DFT results

K2Mn3Si5O14 [P-1, no. 2] was studied in PBE+U, where its net magnetization equals 0.21 μB/atom.